1. IrF4* on Ir(111): rev-vdW-DF2 shortest bond between an Ir atom of the adsorbate and an Ir atom of the surface 2.62 Å, smallest bond length between F of the adsorbate and Ir of the surface 2.21 Å, d_max(Ir-F) within the adsorbate 2.01 Å